{"compound": "Na2LaBiTe4", "space_group": "No. 10", "method": "r2SCAN meta-GGA", "r2SCAN E_g w/o SOC [eV]": 1.61}
{"compound": "CdSO4·H2O", "space_group": "No. 14", "method": "r2SCAN meta-GGA", "r2SCAN E_g w/o SOC [eV]": 4.39}